Calculated properties

amorphous HfO2 surface bearing 6.7 OH groups per nm², reaction O-H* + LaCp3 → O-La(C5H5)2* + CpH (LaCp3 = tris(cyclopentadienyl)lanthanum), 1.19 nm² surface unit cell, gas-phase pressure of 10 Pa by transition-state theory on HSE06-D3(BJ)//r2SCAN+rVV10 (remark: not checked against measurements; one patch of a glass that a learned potential made) → E_a,des of the gaseous product at 250 °C (Arrhenius) 0.42 eV, log10 k_des (k_des in s⁻¹) for the gaseous product at 250 °C 12.3
amorphous Ta2O5 surface bearing 4.7 OH groups per nm², reaction [C2H5O]* + MoCl5 → Cl* + [C2H5O]MoCl4 at a full inhibitor layer of ethanol (bound by EtOH + OH* → C2H5O* + H2O; 4.7 per nm²), less one molecule per cell,, 1.27 nm² surface unit cell, gas-phase pressure of 10 Pa by transition-state theory on HSE06-D3(BJ)//r2SCAN+rVV10 (remark: not checked against measurements; in the adsorbed product the ligand only bridges to the surface; one patch of a glass that a learned potential made; the separated products may be too high; the slab has a lower form; with estimated vibrations) → E_a,des of the gaseous product at 400 °C (Arrhenius) 0.97 eV, log10 k_des (k_des in s⁻¹) for the gaseous product at 400 °C 10.6
clean NiSi(010) (Pnma setting, b the shortest axis), reaction [C4H9S]* + MoCl5 → Cl* + [C4H9S]MoCl4 at a full inhibitor layer of butanethiol (bound by BuSH → C4H9S* + H*; 4.4 per nm²), 1.13 nm² surface unit cell, gas-phase pressure of 10 Pa by transition-state theory on r2SCAN+rVV10 (remark: not checked against measurements; each molecule is taken to wait as the bound ion; other bonds change too; the slab has a lower form; with estimated vibrations) → E_a,des of the gaseous product at 400 °C (Arrhenius) 1.49 eV, log10 of the prefactor of desorption of the gaseous product in s⁻¹ at 400 °C 19.3, log10 k_des (k_des in s⁻¹) for the gaseous product at 400 °C 8.2
bare copper(100), reaction [C4H9S]* + HfCl4 → Cl* + [C4H9S]HfCl3 at a full inhibitor layer of butanethiol (bound by BuSH → C4H9S* + ½ H2; 5.9 per nm²), less one molecule per cell,, 1.01 nm² surface unit cell, gas-phase pressure of 10 Pa by transition-state theory on r2SCAN+rVV10 (remark: not checked against measurements; the reference layer relaxed to a lower form; with estimated vibrations) → E_a,des of the gaseous product at 250 °C (Arrhenius) 0.87 eV, log10 of the prefactor of desorption of the gaseous product in s⁻¹ at 250 °C 19.1, log10 k_des (k_des in s⁻¹) for the gaseous product at 250 °C 10.7
bare amorphous Al2O3, reaction [C6H5N]H* + Ru(EtCp)2 → [C6H5N]Ru(EtCp)* + EtCpH (Ru(EtCp)2 = bis(ethylcyclopentadienyl)ruthenium) at a full inhibitor layer of aniline (bound by aniline → C6H6N* + H*; 2.7 per nm²), 1.11 nm² cell, gas at 10 Pa by transition-state theory on optB88-vdW//r2SCAN+rVV10 (remark: not checked against measurements; one patch of a glass that a learned potential made; the separated products may be too high; with estimated vibrations) → E_a,des of the gaseous product at 250 °C (Arrhenius) 0.87 eV, log10 k_des (k_des in s⁻¹) for the gaseous product at 250 °C 9.5
SiOCH model surface of methylated a-SiO2 (2.8 Si-CH3/nm², 1.4 OH/nm²), reaction OH* + PhPO3H2 → C6H6O3P* + H2O (PhPO3H2 = phenylphosphonic acid), 1.45 nm² surface unit cell, gas-phase pressure of 10 Pa by transition-state theory on ωB97M-V//r2SCAN+rVV10 (remark: not checked against measurements; one patch of a glass that a learned potential made; the slab may have a lower form) → E_a,des of the gaseous product at 250 °C (Arrhenius) 0.35 eV, log10 k_des (k_des in s⁻¹) for the gaseous product at 250 °C 11.7
TiN(111):NH (one NH in each N site of the next layer to grow), reaction N-H* + MoF6 → N-MoF5* + HF, 0.93 nm² surface unit cell, gas-phase pressure of 10 Pa by transition-state theory on optB88-vdW//r2SCAN+rVV10 (remark: not checked against measurements) → E_a,des of the gaseous product at 250 °C (Arrhenius) 0.48 eV, log10 k_des (k_des in s⁻¹) for the gaseous product at 250 °C 10.8
AlN(0001), with NH2 on three in four of the top Al atoms and NH3 on the rest, carrying the product of N-H* + MoO2(acac)2 → N-MoO(OH)(acac)2*, reaction MoO(OH)(acac)2* + H2 → MoHO(OH)(acac)* + Hacac, 1.00 nm² surface unit cell, gas-phase pressure of 10 Pa by transition-state theory on optB88-vdW//r2SCAN+rVV10 (remark: not checked against measurements; the polar slab has an unscreened field; the precursor's own reaction is doubtful; with estimated vibrations) → E_a,des of the gaseous product at 250 °C (Arrhenius) 0.98 eV, log10 k_des (k_des in s⁻¹) for the gaseous product at 250 °C 7.7
bare tungsten(110), reaction C4H9S* + H2 → BuSH + H* at a full inhibitor layer of butanethiol (bound by BuSH → C4H9S* + ½ H2; 6.1 per nm²), 1.48 nm² surface unit cell, gas-phase pressure of 10 Pa by transition-state theory on r2SCAN+rVV10 (remark: this method missed its lab check on layers' densities and losses) → E_a,des of the gaseous product at 250 °C (Arrhenius) 1.42 eV, log10 of the prefactor of desorption of the gaseous product in s⁻¹ at 250 °C 18.5, log10 k_des (k_des in s⁻¹) for the gaseous product at 250 °C 4.8
pristine C54-TiSi2(001), reaction C2H5O* + H2O → EtOH + OH* at a full inhibitor layer of ethanol (bound by EtOH → C2H5O* + H*; 5.1 per nm²), 1.57 nm² surface unit cell, gas-phase pressure of 10 Pa by transition-state theory on optB88-vdW//r2SCAN+rVV10 (remark: r2SCAN+rVV10 missed its lab check on layers' densities and losses; other bonds change too; the reference surface relaxed to a lower form; the slab has a lower form; the surface rearranged as it relaxed) → E_a,des of the gaseous product at 250 °C (Arrhenius) 0.96 eV, log10 k_des (k_des in s⁻¹) for the gaseous product at 250 °C 8.1
wurtzite CoO(0001) with 5.7 bridging OH per nm² (a model of cobalt's native oxide), reaction Ru(cymene)(chd) → C16H21Ru* + H* (by C-H scission, and then H2O leaves to the gas, taking the surface's OH with it; Ru(cymene)(chd) = (1,3-cyclohexadiene)(p-cymene)ruthenium), 1.40 nm² cell, gas at 10 Pa by transition-state theory on HSE06-D3(BJ)//r2SCAN+rVV10 (remark: not checked against measurements; with estimated vibrations) → E_a,des of the gaseous product at 250 °C (Arrhenius) 1.10 eV, log10 k_des (k_des in s⁻¹) for the gaseous product at 250 °C 7.0
hydroxylated wz-ZnO(0001) slab with a bridging OH surface density of 5.6 nm⁻², reaction O-H* + Ru(EtCp)2 → O-Ru(EtCp)* + EtCpH (Ru(EtCp)2 = bis(ethylcyclopentadienyl)ruthenium), 1.08 nm² surface unit cell, gas-phase pressure of 10 Pa by transition-state theory on r2SCAN+rVV10 (remark: not checked against measurements; the polar slab has an unscreened field) → E_a,des of the gaseous product at 250 °C (Arrhenius) 1.10 eV, log10 of the prefactor of desorption of the gaseous product in s⁻¹ at 250 °C 18.7, log10 k_des (k_des in s⁻¹) for the gaseous product at 250 °C 8.1
Si(100)-(2×1), with one OH and one H on each dimer, and every OH on the same side of the row, reaction Ru(dmbd)(CO)3 → Ru(dmbd)(CO)2* + CO (Ru(dmbd)(CO)3 = tricarbonyl(2,3-dimethylbutadiene)ruthenium), 1.18 nm² cell, gas at 10 Pa by transition-state theory on rev-vdW-DF2//r2SCAN+rVV10 (remark: not checked against measurements; with estimated vibrations) → E_a,des of the gaseous product at 250 °C (Arrhenius) 0.06 eV, log10 k_des (k_des in s⁻¹) for the gaseous product at 250 °C 12.8
bare ruthenium(0001), reaction C8H10N* + H2O → PhNMe2 + OH* at a full inhibitor layer of N,N-dimethylaniline (bound by PhNMe2 → C8H10N* + ½ H2; 1.9 per nm²), 1.57 nm² surface unit cell, gas-phase pressure of 10 Pa by transition-state theory on rev-vdW-DF2//r2SCAN+rVV10 (remark: r2SCAN+rVV10 missed its lab check on layers' densities and losses) → E_a,des of the gaseous product at 250 °C (Arrhenius) 1.69 eV, log10 k_des (k_des in s⁻¹) for the gaseous product at 250 °C 4.5
amorphous WO3 surface bearing 4.1 OH groups per square nanometer, a model of the native oxide on W metal, reaction O-H* + MoO2Cl2 → O-MoO2Cl* + HCl at a full inhibitor layer of trimethoxy(propyl)silane (bound by Si(nPr)(OMe)3 + H* → SiC5H13O2* + CH4O; 2.0 per nm²), less one molecule per cell,, 1.46 nm² surface unit cell, gas-phase pressure of 10 Pa by transition-state theory on HSE06-D3(BJ)//r2SCAN+rVV10 (remark: not checked against measurements; one patch of a glass that a learned potential made; the separated products may be too high; with estimated vibrations) → E_a,des of the gaseous product at 400 °C (Arrhenius) 0.36 eV, log10 k_des (k_des in s⁻¹) for the gaseous product at 400 °C 13.1
amorphous TiO2 with an OH density of 4.1 per nm², holding the product of O-H* + MoOCl4 → O-MoOCl3* + HCl, reaction MoOCl3* + H2 → MoHOCl2* + HCl, 1.46 nm² surface unit cell, gas-phase pressure of 10 Pa by transition-state theory on HSE06-D3(BJ)//r2SCAN+rVV10 (remark: not checked against measurements; one patch of a glass that a learned potential made; with estimated vibrations) → E_a,des of the gaseous product at 250 °C (Arrhenius) 0.32 eV, log10 k_des (k_des in s⁻¹) for the gaseous product at 250 °C 11.0
non-crystalline Si3N4 with 4.3 surface NH2 and 4.3 surface NH per square nanometer, reaction [C8H17O3P]H* + Hf(NMe2)4 → [C8H17O3P]Hf(NMe2)3* + HNMe2 (Hf(NMe2)4 = tetrakis(dimethylamido)hafnium) at a full inhibitor layer of octylphosphonic acid (bound by OctPO3H2 + NH2* → PC8H18O3* + NH3; 4.3 per nm²), less one molecule per cell,, 1.16 nm² surface unit cell, gas-phase pressure of 10 Pa by transition-state theory on r2SCAN+rVV10 (remark: not checked against measurements; its edge-sharing tetrahedra may be unusually reactive; one patch of a glass that a learned potential made; the reference layer relaxed to a lower form; the slab has a lower form; with estimated vibrations) → E_a,des of the gaseous product at 250 °C (Arrhenius) 0.61 eV, log10 of the prefactor of desorption of the gaseous product in s⁻¹ at 250 °C 18.1, log10 k_des (k_des in s⁻¹) for the gaseous product at 250 °C 12.3
bare molybdenum(110), reaction CHO2* + H2 → HCOOH + H* at a full inhibitor layer of HCOOH (bound by HCOOH → CHO2* + ½ H2; 7.2 per nm²), 1.54 nm² surface unit cell, gas-phase pressure of 10 Pa by transition-state theory on r2SCAN+rVV10 (remark: this method missed its lab check on layers' densities and losses) → E_a,des of the gaseous product at 250 °C (Arrhenius) 1.20 eV, log10 of the prefactor of desorption of the gaseous product in s⁻¹ at 250 °C 17.0, log10 k_des (k_des in s⁻¹) for the gaseous product at 250 °C 5.5
amorphous MoO3 with 4.1 OH per nm² (a model of molybdenum's native oxide), carrying the product of O-H* + Mo(NMe2)4 → O-Mo(NMe2)3* + HNMe2, reaction Mo(NMe2)3* + H2 → MoH(NMe2)2* + HNMe2, 1.46 nm² cell, gas at 10 Pa by transition-state theory on HSE06-D3(BJ)//r2SCAN+rVV10 (remark: not checked against measurements; a structure isn't fully relaxed; its electronic state is in doubt; one patch of a glass that a learned potential made; the precursor's own reaction is doubtful) → E_a,des of the gaseous product at 250 °C (Arrhenius) 0.59 eV, log10 k_des (k_des in s⁻¹) for the gaseous product at 250 °C 11.5
hydrogen-passivated Si0.5Ge0.5(100)-(2×1) surface with a single H on every dimer atom, reaction Ge-H* + MoOCl4 → Ge-MoOCl3* + HCl, 1.22 nm² surface unit cell, gas-phase pressure of 10 Pa by transition-state theory on rev-vdW-DF2//r2SCAN+rVV10 (remark: not checked against measurements; one random arrangement of the alloy; with estimated vibrations) → E_a,des of the gaseous product at 250 °C (Arrhenius) 0.10 eV, log10 k_des (k_des in s⁻¹) for the gaseous product at 250 °C 12.9
hydroxylated m-ZrO2(-111) with 4.5 × 10¹⁴ bridging OH/cm², reaction [C2H5O]* + MoCl5 → Cl* + [C2H5O]MoCl4 at a full inhibitor layer of ethanol (bound by EtOH + OH* → C2H5O* + H2O; 4.5 per nm²), less one molecule per cell,, 1.33 nm² surface unit cell, gas-phase pressure of 10 Pa by transition-state theory on optB88-vdW//r2SCAN+rVV10 (remark: not checked against measurements; in the adsorbed product the ligand only bridges to the surface; with estimated vibrations) → E_a,des of the gaseous product at 400 °C (Arrhenius) 1.25 eV, log10 k_des (k_des in s⁻¹) for the gaseous product at 400 °C 9.9